Within HSEsol, Ag8In8NTe15 (space group C2) is found to have a calculated band-gap energy of 0.00 eV.
Within r2SCAN, Ba24Zr5RuO36 (space group P-3) is found to have a bulk modulus of 84 GPa.